orthorhombic strontium thulium oxide SrTm2O4 in Pnma by r²SCAN → ΔHf -3.74 eV per atom